At the r2SCAN shifted to the HSE06 gap level, GaRbO2 in Pbca, No. 61 shows a zero-frequency electronic refractive index of 1.71, an ε_inf of 2.92, a n(589 nm) of 1.73, a long-wavelength birefringence of 0.007, a birefringence at a wavelength of 589 nm of 0.007 and an Abbe value of 43.
At the r2SCAN shifted to the HSE06 gap with spin–orbit coupling level, PbCs6F8 in R-3, No. 148 shows a zero-frequency electronic refractive index of 1.59, an ε_inf of 2.53, a n(589 nm) of 1.61, a long-wavelength birefringence of 0.003, a birefringence at a wavelength of 589 nm of 0.003 and an Abbe value of 47.
At the r2SCAN+rVV10 shifted to the HSE06 gap level, C13H8BrN3O in P-1, No. 2 shows a zero-frequency electronic refractive index of 1.91, an ε_inf of 3.65, a n(589 nm) of 2.00, a long-wavelength birefringence of 0.693, a birefringence at a wavelength of 589 nm of 0.846 and a direct-transition absorption onset at α = 1 × 10⁴ cm⁻¹ of 3.39 eV.
According to r2SCAN+rVV10 shifted to the HSE06 gap, RbGeBrF2 in P21/m, No. 11 has a zero-frequency electronic refractive index of 1.73, an ε_inf of 2.98, a n(589 nm) of 1.77, a long-wavelength birefringence of 0.306, a birefringence at a wavelength of 589 nm of 0.369 and an Abbe value of 21.
At the r2SCAN+rVV10 shifted to the HSE06 gap level, C4H3BrN2O in P21/c shows a zero-frequency electronic refractive index of 1.86, an ε_inf of 3.45, a n(589 nm) of 1.92, a long-wavelength birefringence of 0.532, a birefringence at a wavelength of 589 nm of 0.585 and an Abbe value of 17.
According to r2SCAN+rVV10 shifted to the HSE06 gap, C4H16I4N2O2Sn in P21/c, No. 14 has a zero-frequency electronic refractive index of 2.21, an ε_inf of 4.88, a n(589 nm) of 2.39, a long-wavelength birefringence of 0.212, a birefringence at a wavelength of 589 nm of 0.283 and a direct-transition absorption onset at α = 1 × 10⁴ cm⁻¹ of 1.58 eV.
At the r2SCAN+rVV10 shifted to the HSE06 gap level, C28H8F10S4 in P-1, No. 2 shows a zero-frequency electronic refractive index of 2.19, an ε_inf of 4.78, a long-wavelength birefringence of 1.224, a birefringence at a wavelength of 589 nm of 3.504, a direct-transition absorption onset at α = 1 × 10⁴ cm⁻¹ of 1.94 eV and a computed energy difference ΔE (absorption onset minus band gap) of 0.09 eV.
At the r2SCAN shifted to the HSE06 gap level, ZrPO4 in Cm shows a zero-frequency electronic refractive index of 1.85, an ε_inf of 3.43, a n(589 nm) of 1.89, a long-wavelength birefringence of 0.149, a birefringence at a wavelength of 589 nm of 0.166 and an Abbe value of 33.
At the r2SCAN shifted to the HSE06 gap level, K3LiPd2O6 in C2/m shows a zero-frequency electronic refractive index of 2.32, an ε_inf of 5.40, a n(589 nm) of 2.48, a long-wavelength birefringence of 0.298, a birefringence at a wavelength of 589 nm of 0.374 and an Abbe value of 9.8.
At the r2SCAN+rVV10 shifted to the HSE06 gap level, ZnBaOTe in P63mc, No. 186 shows a zero-frequency electronic refractive index of 2.34, an ε_inf of 5.47, a n(589 nm) of 2.49, a long-wavelength birefringence of 0.220, a birefringence at a wavelength of 589 nm of 0.306 and an Abbe value of 11.
In the lab, HfTiO4 (orthorhombic, Pbcn) shows a refractive index of 2.08 (film, at 550 nm, as deposited, XPS Hf:Ti 0.48:0.52). At the r2SCAN shifted to the HSE06 gap level, HfTiO4 in I41md shows a zero-frequency electronic refractive index of 2.22, an ε_inf of 4.94, a n(589 nm) of 2.30, a long-wavelength birefringence of 0.140, a birefringence at a wavelength of 589 nm of 0.149 and an Abbe value of 23.
According to r2SCAN shifted to the HSE06 gap, ScZnCsF6 in Imma, No. 74 has a zero-frequency electronic refractive index of 1.47, an ε_inf of 2.17, a n(589 nm) of 1.48, a long-wavelength birefringence of 0.020, a birefringence at a wavelength of 589 nm of 0.021 and an Abbe value of 83.
According to r2SCAN+rVV10 shifted to the HSE06 gap, NpTlRbSe3 in P21/m, No. 11 has a zero-frequency electronic refractive index of 2.55, an ε_inf of 6.52, a n(589 nm) of 2.96, a long-wavelength birefringence of 0.287, a birefringence at a wavelength of 589 nm of 0.561 and a direct-transition absorption onset at α = 1 × 10⁴ cm⁻¹ of 1.89 eV.
According to r2SCAN+U+rVV10 shifted to the HSE06 gap, Ag2MnSnBr6 in R-3 has a zero-frequency electronic refractive index of 2.20, an ε_inf of 4.84, a n(589 nm) of 2.32, a long-wavelength birefringence of 0.022, a birefringence at a wavelength of 589 nm of 0.028 and an Abbe value of 13.
At the r2SCAN shifted to the HSE06 gap level, TbSF in P4/nmm, No. 129 shows a zero-frequency electronic refractive index of 2.32, an ε_inf of 5.36, a n(589 nm) of 2.42, a long-wavelength birefringence of 0.186, a birefringence at a wavelength of 589 nm of 0.244 and a direct-transition absorption onset at α = 1 × 10⁴ cm⁻¹ of 2.62 eV.
At the r2SCAN+rVV10 shifted to the HSE06 gap level, PdUCl6 in C2/m shows a zero-frequency electronic refractive index of 2.43, an ε_inf of 5.93, a n(589 nm) of 2.40, a long-wavelength birefringence of 0.716, a birefringence at a wavelength of 589 nm of 3.983 and a direct-transition absorption onset at α = 1 × 10⁴ cm⁻¹ of 1.82 eV.
At the r2SCAN shifted to the HSE06 gap level, SbAsO4 in P21/c, No. 14 shows a zero-frequency electronic refractive index of 2.02, an ε_inf of 4.10, a n(589 nm) of 2.08, a long-wavelength birefringence of 0.108, a birefringence at a wavelength of 589 nm of 0.120 and an Abbe value of 25.
According to r2SCAN+rVV10 shifted to the HSE06 gap, beta-AlLiH4 has a zero-frequency electronic refractive index of 1.91, an ε_inf of 3.65, a n(589 nm) of 1.96, a long-wavelength birefringence of 0.041, a birefringence at a wavelength of 589 nm of 0.046 and an Abbe value of 26.
According to r2SCAN shifted to the HSE06 gap, TeO3 in Pnma, No. 62 has a zero-frequency electronic refractive index of 2.06, an ε_inf of 4.22, a n(589 nm) of 2.13, a long-wavelength birefringence of 0.016, a birefringence at a wavelength of 589 nm of 0.025 and an Abbe value of 18.
At the r2SCAN+rVV10 shifted to the HSE06 gap level, InCd2LiSe4 in Cm, No. 8 shows a zero-frequency electronic refractive index of 2.41, an ε_inf of 5.79, a n(589 nm) of 2.61, a long-wavelength birefringence of 0.042, a birefringence at a wavelength of 589 nm of 0.103 and a direct-transition absorption onset at α = 1 × 10⁴ cm⁻¹ of 1.79 eV.
At the r2SCAN shifted to the HSE06 gap level, Ta2Ir2GaSb in I-42d shows a zero-frequency electronic refractive index of 3.94, an ε_inf of 15.6, a n(589 nm) of 4.77, a long-wavelength birefringence of 0.005, a birefringence at a wavelength of 589 nm of 0.078 and a direct-transition absorption onset at α = 1 × 10⁴ cm⁻¹ of 1.85 eV.
According to r2SCAN+rVV10 shifted to the HSE06 gap, Cs6H4S in Cmcm, No. 63 has a zero-frequency electronic refractive index of 1.79, an ε_inf of 3.22, a n(589 nm) of 1.87, a long-wavelength birefringence of 0.006, a birefringence at a wavelength of 589 nm of 0.011 and an Abbe value of 13.
At the r2SCAN+rVV10 shifted to the HSE06 gap level, Cd4CoPo5 in I-4, No. 82 shows a zero-frequency electronic refractive index of 3.34, an ε_inf of 11.1, a n(589 nm) of 3.15, a long-wavelength birefringence of 0.008, a birefringence at a wavelength of 589 nm of 0.019 and a direct-transition absorption onset at α = 1 × 10⁴ cm⁻¹ of 0.76 eV.
According to r2SCAN+rVV10 shifted to the HSE06 gap, ZrSrSe3 in Pnma, No. 62 has a zero-frequency electronic refractive index of 2.90, an ε_inf of 8.42, a n(589 nm) of 3.47, a long-wavelength birefringence of 0.220, a birefringence at a wavelength of 589 nm of 0.667 and a direct-transition absorption onset at α = 1 × 10⁴ cm⁻¹ of 1.54 eV.